one Ru atom on free-standing pristine monolayer 1H-TaS2 (where it lands) was studied in rev-vdW-DF2 (remark: the same calculation in r2SCAN+rVV10 missed its lab check), where its perpendicular distance from the mid-plane of the sheet equals 1.73 Å.
Within r2SCAN+rVV10, a rutile-based superlattice of TiO2 and SiO2 layered parallel to the (100) plane (3 + 1 cation planes per period, cell relaxed to zero stress, P2/m) (remark: not checked against measurements) is found to have an effective coordination number (ECoN) of Si of 5.9, a largest silicon shift from the ideal position of 0.00 Å and a largest oxygen shift from the ideal position of 0.17 Å.
Within scalar-relativistic MP2, an isolated pair of neutral F and Mg atoms (lowest electronic state found, head-on collision, by centre-of-mass energy) (remark: not checked against measurements) is found to have a minimum internuclear distance at a collision energy of 1 eV of 1.280 Å, a minimum internuclear distance at a collision energy of 3 eV of 1.236 Å, a minimum internuclear distance at a collision energy of 10 eV of 1.131 Å, a minimum internuclear distance at a collision energy of 30 eV of 0.977 Å, a minimum internuclear distance at a collision energy of 100 eV of 0.717 Å and a minimum internuclear distance at a collision energy of 300 eV of 0.4918 Å.
adsorbed Mo(C6H6)2 on the O-terminated TiN(111) surface, where O fully occupies the next N layer and every third O carries one H (not dissociated, surface concentration 1.08E14 cm-2) was studied in r2SCAN+rVV10 (remark: an idealized termination), where its energy cost of deforming the surface to its adsorbed geometry equals 0.02 eV, its deformation energy of the adsorbate equals 0.02 eV, its interaction energy (E_int) of the distorted fragments, adsorbate and surface equals -1.02 eV and its adsorption energy contribution from nonlocal vdW correlation equals -0.57 eV.
an intact O2 molecule in the interstitial space of amorphous In–Ga–Zn oxide (In/Ga/Zn = 1/3/2) (cavity-adjacent position occupied in the 0 charge state by spin-triplet O2, both O atoms uncoordinated by metal) was studied in HSE06 (relaxed in HSE06) (remark: a learned potential made the glass; not checked against measurements, and a related check on crystals missed; one site in one model), where its effective two-electron correlation energy (U_eff) equals 0.20 eV.
A Ga atom (neighbours O at 1.89, 1.90, 1.93 and 1.94 Å; H at 1.76 Å; nearest metal Zn at 2.81 Å; 1.76 Å from the defect) at interstitial H (charge -1; as H on metal; nearest metals Ga at 1.8 Å, In at 2.0 Å, Ga at 2.9 Å, In at 2.9 Å and In at 3.0 Å) in amorphous form of InGaZnO4 was studied in r2SCAN meta-GGA (remark: such values missed their lab check; a learned potential made the glass; usually not the lowest form at this charge), where its ⁷¹Ga quadrupolar coupling constant C_Q equals 17.7 MHz and its asymmetry η_Q of the quadrupole coupling tensor equals 0.52.
An O atom (bonded to 2 Ga and 1 Zn; 3.25 Å from the defect) at interstitial H (charge -1; as a hydroxyl; nearest metals In at 2.6 Å, In at 2.6 Å, In at 3.2 Å, Ga at 3.3 Å and Zn at 3.7 Å) in amorphous In-Ga-Zn-O (In:Ga:Zn = 3:1:1) was studied in LAK on r2SCAN geometries (remark: such values missed their lab check; a learned potential made the glass; metals trap two of the electrons, and in HSE06 such forms are almost never as stable as charge +1), where its C_Q (e²qQ/h) of ¹⁷O equals 4.39 MHz.
The reaction [C5H7O2]* + Ru(EtCp)2 → EtCp* + [C5H7O2]Ru(EtCp)* (Ru(EtCp)2 = bis(ethylcyclopentadienyl)ruthenium) at a full inhibitor layer of acetylacetone (enol) (bound by Hacac + OH* → C5H7O2* + H2O; 3.3 per nm²) on a-HfO2 (6.7 OH/nm²) (1.19 nm² of surface per supercell) was studied in r2SCAN+rVV10 (remark: not checked against measurements; from a constrained structure, not a true saddle; one patch of a glass that a learned potential made), where its transition-state energy relative to the separated reactants equals 3.80 eV.
the [CrF4(H2O)]²⁻ anion in water (square pyramidal, quintet) was studied in ωB97M-V/SMD//B3LYP-D4 with 12 explicit outer waters, where its combined IAO charge of all outer-sphere H2O molecules equals -0.55 e.
Within ωB97X-D3(BJ), the gas-phase oxidative addition CoCp(CO) + H2 → CoH2Cp(CO) is found to have an entropy of the singlet transition state for step 2 of 2 relative to the separated reactants at 298 K and 1 bar of -137.6 J/(mol K) and a zero-point energy contribution to the transition-state enthalpy relative to the separated reactants (singlet pathway, step 2 of 2) of 15.8 kJ mol⁻¹.
Within r2SCAN+rVV10, 5L MoS2 (AbA CaC AcA CbC BcB) (stacking listed bottom to top, anions in uppercase) (remark: not checked against measurements) is found to have a mean electrostatic potential at the atomic positions in layer 5 referenced to that in layer 4 (bottom layer counted first) of -8.7 mV and an interlayer electron transfer from layer 4 up to layer 5 of 0.05 ×10¹² cm⁻².
The reaction CoCp2 → Co(C5H5)* + C5H5* (CoCp2 = bis(cyclopentadienyl)cobalt) on clean Ru(0001) surface (10 Pa gas pressure, 1.01 nm² cell) was studied in transition-state theory on r2SCAN+rVV10 (remark: this method missed its lab check on sticking probabilities; a higher saddle may lie on the way; an unconfirmed saddle; crowded by its periodic images; with estimated vibrations), where its log10 of the net rate per site in s⁻¹ at 150 °C, ignoring competing reactions equals 4.3, its log10 of the net rate per site in s⁻¹ at 250 °C, ignoring competing reactions equals 4.2, its log10 of the net rate per site in s⁻¹ at 350 °C, ignoring competing reactions equals 4.2 and its log10 of the net rate per site in s⁻¹ at 450 °C, ignoring competing reactions equals 4.2.
Cleavage through a sheet of interstitial H in the (111) plane of Al in Fm-3m (3.63 H per nm² or 1 per 4 primitive cells of the plane, neutral cell, cut between atomic planes 2.30 Å apart) was studied in r2SCAN+rVV10 on r2SCAN geometries, where its change in relaxed work of separation per H atom (bulk-to-surface segregation energy, negative if embrittling) equals -0.62 eV and its relative change in relaxed work of separation with respect to the pure crystal equals -16.4 %.
Within HISS, a substitutional Bi impurity at the In site in cubic In2O3 (In site surrounded by 6 O atoms averaging 2.19 Å away, m_tot(q = +2) = 0 μB, m_tot(q = +1) = 1 μB, q = +2 not in its ground-state configuration) (remark: this method missed its lab check) is found to have a (2+/+) charge transition level above the VBM of 2.26 eV and a (2+/+) charge transition level below the CBM of 1.29 eV.
Within HSE06 (partly with r2SCAN force constants) + T-matrix and Boltzmann transport, a substitutional W impurity at the B site in c-BN (defect conc. 1E20/cm3, q = +1, 2 unpaired e⁻, excl. free-carrier scattering) (remark: the same calculation in r2SCAN missed its lab check on dopants that give free carriers; the defect's scattering is probably a little low; leaves out scattering by the defect's spin or reorientation; from a small supercell, whose images affect the defect strongly) is found to have an average inverse relaxation time for phonon-defect scattering at 3 THz of 140 ns⁻¹, an average inverse relaxation time for phonon-defect scattering at 4 THz of 260 ns⁻¹, an average inverse relaxation time for phonon-defect scattering at 6 THz of 38 ns⁻¹, an average inverse relaxation time for phonon-defect scattering at 8 THz of 42 ns⁻¹, an average inverse relaxation time for phonon-defect scattering at 12 THz of 82 ns⁻¹ and an average inverse relaxation time for phonon-defect scattering at 16 THz of 120 ns⁻¹.
InCl3 adsorbed on bare Rh(111) (coverage 1.01 per nm², intact) was studied in r2SCAN+rVV10 (remark: at best metastable, as a reacted form is lower in r2SCAN+rVV10), where its shortest In_ads–Rh_surf bond distance equals 2.70 Å, its shortest Cl_ads–Rh_surf bond distance equals 2.44 Å and its maximum change in In–Cl bond length upon adsorption equals 0.361 Å.
dissociation of adsorbed AlBrI3 into adsorbed AlBrI2 and an adsorbed I atom on Al-terminated γ-TiAl(110) was studied in optB88-vdW//rev-vdW-DF2 (remark: the same calculation in rev-vdW-DF2 missed its lab check), where its E_TS − E_IS, with the adsorbed reactant as initial state equals 0.03 eV.
a Si•(Si₂Ge) dangling bond near the HfO2/SiO2/Si0.5Ge0.5(001) interface with the Si0.5Ge0.5 held to the Si in-plane lattice (0.6 Å into the Si0.5Ge0.5 from interface 4, the lower (001) face of Si0.5Ge0.5 against SiO2, total charge 0, reaction: Si• + H2 → Si-H + H) was studied in HISS (remark: one path at one site in one model; the released atom ends up bonded, not free; the products have a lower arrangement; the same calculation in HSE06 missed its lab check), where its reaction energy, ΔE equals 0.30 eV.
Within ωB97M-V//ωB97X-D3(BJ), the gas-phase dissociation ZnH(tBu)⁻ → ZnH⁻ + tBu (remark: not checked against measurements; the ion is at best metastable) is found to have a dissociation energy at 0 K of 1.36 eV.
SiHCH3(a) → CH3(a) + SiH(a) at the Si-terminated WSi2(112) surface, tetragonal polymorph was studied in harmonic transition-state theory on r2SCAN+rVV10//rev-vdW-DF2 (remark: the same calculation in rev-vdW-DF2 missed its lab check on barriers; the surface itself rearranges), where its log10 of the forward rate constant in s⁻¹ at 200 °C equals 1.9, its log10 of the forward rate constant in s⁻¹ at 300 °C equals 3.7, its log10 of the forward rate constant in s⁻¹ at 400 °C equals 5.0 and its log10(k_rev/s⁻¹) at 300 °C, per site at unit coverages equals 1.0.
Within ωB97M-V//ωB97X-D3(BJ), the gas-phase dissociation In(tBu)2⁻ → In(tBu) + tBu⁻ (remark: not checked against measurements) is found to have a dissociation energy at 0 K of 2.28 eV.
Within PBEsol ΔSCF on r2SCAN+rVV10 geometries, a Cl atom (bonded to Ta; accepting an H bond from O; one of 4 alike) of intact adsorbed TaCl5 on amorphous Al2O3 with 7.2 OH per nm² (coverage 0.90 per nm²) (remark: not checked against measurements; one small patch, and a learned potential made the glass; the surface is metastable, as it has a lower form; a bond of the surface opens) is found to have a Cl 2p3/2 CLS (ref. Cl bonded to Ta in TaCl5 gas, heavy-neighbour distance 2.27 Å) of -2.97 eV.
Ti_Hf in the TiN(001)–m-HfO2(010)–TiN(001) capacitor stack with 3.7 surplus O per nm² (distance to the outermost electrode plane 10.6 Å, interface 2, in HfO2 (monoclinic), coordination 7 O, sheet density 9.4×10¹³ cm⁻²) was studied in LAK (remark: one site in one model), where its charge state adopted at the electrode's Fermi energy equals 0.00 e, its Bader electrons gained by the electrode from the defect equals -0.01 and its Bader partial charge of Ti equals 2.40 e.
Within B2GP-PLYP-D3(BJ)//ωB97X-D3(BJ), gaseous RuCp⁻ (quintet, anion of: (cyclopentadienyl)ruthenium) (remark: the singlet is spin-contaminated, so the true gap may differ much; a ground state's spin is unsure) is found to have a spin-splitting energy E_singlet − E_quintet (no ZPE) of 0.15 eV.